{"formula": "MgZnSSe", "sg": "P3m1", "case": "neutral Zn vacancy (next to 3 S and 1 Se), 48-atom cell, from the pure elements", "xc": "DFT (r2SCAN)", "formation energy [eV]": 4.58}
{"formula": "LiBi intermetallic", "sg": "P4/mmm, tetragonal", "case": "(110) surface plane, film thickness 9.4 Å", "xc": "DFT (LDA)", "remark": "doubtful: it includes the strain energy of another functional's geometry", "surface energy [J/m²]": 0.59}
{"formula": "hafnium oxide", "case": "(001) film, thickness of about 10 Å, with substitution of the outermost O by Se", "xc": "DFT (PBE)", "calculated smallest direct gap [eV]": 2.041}
{"formula": "GaVC2 (gallium vanadium carbide)", "sg": "R3m, rhombohedral", "case": "neutral carbon vacancy (Vac_{C}) (next to 1 Ga and 3 V), 28 atoms per supercell", "xc": "DFT (PBEsol)", "remark": "doubtful: the moment doesn't fit the electron count, so bands are partly filled on this k-mesh", "net spin moment of the cell [μB]": 1.848, "largest spin moment on one atom [μB]": 0.417}
{"formula": "wurtzite SiGe", "sg": "P63mc, hexagonal", "case": "(10-10) surface plane, 10.1 Å thick hydrogen-passivated film", "xc": "GLLB-SC", "calculated band gap [eV]": 1.34, "experiment": "Si0.5Ge0.5 (alloy, amorphous): optical gap 1.43 eV (film, hydrogenated a-Si,Ge:H, about 50 at.% Ge, magnetron sputtered, Tauc plot)"}
{"formula": "Heusler LiPd2Ga", "sg": "Fm-3m, cubic", "xc": "DFT (r2SCAN)", "remark": "doubtful: it includes the strain energy of another functional's geometry", "formation energy [eV per atom]": -0.70}
{"formula": "ScAl3N4 (scandium aluminum nitride)", "sg": "Cm, monoclinic", "xc": "SevenNet-l3i5+D3(BJ) (machine-learned potential)", "volume [Å³ per atom]": 11.3}
{"formula": "Sn3Si3CGe5", "sg": "P3m1, trigonal", "case": "phosphorus on the germanium site (P_{Ge}) (site 3 of 5), 1 in every 15 substituted", "xc": "DFT (PBEsol)", "lattice constant a [Å]": 3.985, "lattice constant c [Å]": 19.71, "mean distance from the doped site to its 4 nearest neighbours [Å]": 2.431, "change in volume per atom [%]": -0.420}
{"formula": "Si4Ge3C", "sg": "P-43m", "xc": "DFT (PBE)", "density of states within about 0.4 eV of the Fermi level [states/eV per atom]": 0.088}
{"formula": "Cd2HgS2Te", "sg": "P3m1, trigonal", "case": "(11-20) surface plane, film thickness 8.6 Å", "xc": "PW91", "electron affinity [eV]": 4.38}
{"formula": "zinc silicon nitride", "sg": "R-3m, rhombohedral", "case": "(11-20) surface plane, film thickness 8.5 Å", "xc": "revPBE+D3(BJ)", "electron affinity [eV]": 3.46}
{"formula": "NaCl-type calcium selenide", "case": "(001) surface plane, film thickness 11.9 Å", "xc": "DFT (PBE)", "mean distance to the nearest neighbour [Å]": 2.941, "distance between the film's outermost nuclei [Å]": 9.043, "shortest distance between two atoms [Å]": 2.902}
{"formula": "SnPb3Se2Te2", "sg": "C2/m, monoclinic", "case": "(100) surface plane, film thickness 14.4 Å", "xc": "HSE06@PBE", "ionization potential [eV]": 4.13}
{"formula": "Li2ClBr", "sg": "P4/mmm, tetragonal", "xc": "DFT (PBE)", "calculated widest gap near the Fermi level [eV]": 5.470, "calculated gap between filled and empty levels [eV]": 5.470}
{"formula": "In2Te3", "sg": "R-3m", "case": "sheet, 2 layers", "xc": "PBE+D3(BJ)", "cleavage energy [J/m²]": 0.53}
{"formula": "InGa3AlSb5 (indium gallium aluminum antimonide)", "sg": "Cm, monoclinic", "case": "silicon on the antimony site (Si_{Sb}) (next to 1 Ga and 3 In), 1 in every 15 substituted", "xc": "DFT (PBE)", "lattice constant a [Å]": 7.682, "lattice constant b [Å]": 4.441, "lattice constant c [Å]": 18.22, "mean distance from the doped site to its 4 nearest neighbours [Å]": 2.540, "change in volume per atom [%]": -2.115}
{"formula": "MgZn5O6 (magnesium zinc oxide)", "sg": "Cm, monoclinic", "case": "neutral magnesium on the zinc site (Mg_{Zn}) (site 5 of 5), 24-atom supercell, referenced to the pure elements", "xc": "PET-OMat-S (machine-learned potential)", "formation energy [eV]": -2.40}
{"formula": "VCoSi (vanadium cobalt silicide)", "sg": "Pnma, orthorhombic", "case": "(100) surface plane, film thickness 11.8 Å", "xc": "DFT (PBEsol)", "work function [eV]": 4.91}
{"formula": "Li4Cd2SiGeO8", "sg": "Pm, monoclinic", "xc": "MACE-MPA-0 (machine-learned potential)", "bulk modulus [GPa]": 80}
{"formula": "ZnVF5 (zinc vanadium fluoride)", "sg": "C2/c, monoclinic", "xc": "DFT (PBEsol)", "net magnetic moment [μB per atom]": 0.29}
{"formula": "NbMo2", "sg": "Fmmm", "case": "(100) surface, 6.4 Å film", "xc": "DFT (PBE)", "remark": "doubtful: the cells may differ in a second way, such as a distortion that only some of them made, so their differences needn't come from the stated change", "surface energy [J/m²]": 3.18}
{"formula": "Hf2ZrSe3Te3", "sg": "Cm, monoclinic", "case": "sheet, layer count 2", "xc": "PBE+D3(BJ)", "density of states within about 0.2 eV of the Fermi level [states/eV per atom]": 0.186}
{"formula": "BaAg5 intermetallic", "sg": "P6/mmm, hexagonal", "case": "zinc on the silver site (Zn_{Ag}) (6-fold site), doped with 3.33% zinc and biaxially strained by -0.8% in the (0001) plane", "xc": "DFT (PBEsol)", "lattice constant a [Å]": 5.687, "lattice constant c [Å]": 4.572, "mean distance from the doped site to its 6 nearest neighbours [Å]": 2.772, "change in volume per atom [%]": -0.841}
{"formula": "O3-type NaCrS2", "sg": "R-3m", "case": "Co substituting for Cr, 1 in 7", "xc": "DFT (PBEsol)", "net spin moment of the cell [μB]": 18, "largest spin moment on one atom [μB]": 2.668}